{"compound": "SrIrZn2", "space_group": "R-3m", "system": "(11-20) surface, 6.4 Å film", "method": "PET-OMAD-S (machine-learned potential)", "remark": "doubtful: the cell's symmetry or starting geometry may have kept it from a lower structure", "γ_surf [J/m^2]": 1.20}
{"compound": "LiMnPt2Sn2", "space_group": "P-4m2", "method": "r2SCAN", "mean density of states in a window of roughly ±0.4 eV centred on EF [states/eV per atom]": 0.487, "spin polarization near the Fermi level [%]": -12.41, "VRH shear modulus G [GPa]": 24.55, "polycrystalline Young's modulus (Hill) [GPa]": 68.04, "largest local spin magnetic moment μ_spin [Bohr magnetons]": 4.177, "mixing energy relative to LiPtSn and MnPtSn in the F-43m structure [meV atom⁻¹]": 3.348}